BaMg5Au2 (Immm), (010) facet, 12.4 Å film by MVS => D(E) averaged from about 0.2 eV below to about 0.2 eV above E_F 0.560 states/eV per atom
Cd2HgZnS4 (P1), neutral F interstitial, 32-atom cell by DFT-HSE06 => computed width of the largest electronic gap close to E_F 1.796 eV, computed energy of the lowest unoccupied state relative to the highest occupied state 0.000 eV
U2RuGa8 (P4/mmm), point defect In_Ga (site 2 of 3), 3.12% In by DFT-PBEsol (remark: not the ground state) => D(E) averaged from about 0.4 eV below to about 0.4 eV above E_F 1.190 states/eV per atom, near-E_F spin polarization 36.52 %, total magnetic moment per cell 13.91 Bohr magnetons, largest local spin magnetic moment μ_spin 1.492 Bohr magnetons
AgCrO3F (C2/m), sheet, 1 layer by DFT (LDA) => ionization potential (IP) 7.47 eV
La2YSb2 (P4/mbm), point defect Si_Sb, 1 in 16 by DFT-PBEsol => substitution energy 0.91 eV
ordered Ba0.25Sr0.75O (Pm-3m), point defect P_O (next to 6 Sr), 1 in 16 by AM05 (remark: doubtful: differences from other cells or methods may come from unequal k-meshes, smearings or other settings) => largest local spin magnetic moment μ_spin 0.280 Bohr magnetons
V3Te2 (I4/mmm), S substituting for Te, 1 in 10 by PBEsol+DMFT => maximum dynamically screened moment of a d shell in the paramagnetic state 0.273 Bohr magnetons, largest instantaneous d-shell moment m_inst 1.939 Bohr magnetons
Hf4Bi2SbP (P-3m1), point defect Ga_Sb, 1 in 4 by DFT-PBEsol => D(E) averaged from about 0.4 eV below to about 0.4 eV above E_F 0.414 states/eV per atom